Computed values

DFT (r2SCAN) gives Al₃CuY₄ in P4/mmm a C11 of 104 GPa, a C12 of 38.7 GPa, a C13 of 58.8 GPa, a C33 of 88.4 GPa, a C44 of 59.1 GPa and a C66 of 58.5 GPa.
DFT (r2SCAN) predicts that Ba₂Ga₃Pd₂ in C2/m has a number of electrons in occupied 5p states per Ba atom of 5.9, a centroid of the occupied Ba 5p PDOS (E_F = 0) of -14.06 eV, a number of electrons in occupied 4d states per Pd atom of 9.4, a centroid of the occupied Pd 4d PDOS (E_F = 0) of -3.29 eV, a number of electrons in occupied 4s states per Ga atom of 1.3 and a centroid of the occupied Ga 4s PDOS (E_F = 0) of -6.18 eV.
DFT (r2SCAN) gives IrNi₄Pt₃ in C2/m a K_0 of 243 GPa.
DFT (r2SCAN) predicts that Nb2Rh5Ga in Pbam has a cell volume per atom of 14.6 Å³ per atom.
DFT (r2SCAN) predicts that Sc2HfP3 in C2/m has a L* value of 67, an a* of -2, a CIE 1976 b* coordinate of -5 and a CIE 1976 a,b chroma of 6.
r²SCAN+rVV10 shifted to the HSE06 gap gives GaI₄Sc in C2/m a n(0) of 2.45, a high-frequency dielectric constant ε_∞ of 5.98, an index of refraction at 589 nm of 3.00, a long-wavelength birefringence of 0.389, a refractive-index anisotropy at 589 nm of 1.176 and a photon energy hν at the 1 per micron onset of direct absorption of 1.97 eV.
DFT (r2SCAN) predicts that CuGe₆La₂ in Amm2 has a density of 6.68 g/cc.
hybrid DFT (HSE06) predicts that CdSnSb2 in I-42d has a theoretical smallest direct gap of 0.19 eV and a theoretical band-gap energy (incl. SOC) of 0.00 eV.
DFT (r2SCAN) predicts that Zr3Rh2CuAl3 in P-62m has an optical absorption per unit volume of a small spherical particle in water between 400 and 700 nm of 13 μm²/μm³ and an optical absorption per unit volume of a small spherical particle in water between 700 and 1350 nm of 3.5 μm²/μm³.
DFT (r2SCAN) gives ordered AgGa₀.₂₅Al₁.₇₅ in P3̄m1 a width of the hyperbolic region of 0.00 eV and an absorptive part ε_2 of the interband dielectric function averaged from 800 to 2500 nm of 80.
r²SCAN+rVV10 shifted to the HSE06 gap predicts that C₂₁H₂₁OP in R3 has a refractive index at 589 nm (E ⊥ c) of 1.80 and an index of refraction for c-polarized light (589 nm) of 1.82.
r²SCAN+rVV10 predicts that C₁₆H₁₅N₃OS in P1̄ has a theoretical band-gap energy of 3.67 eV.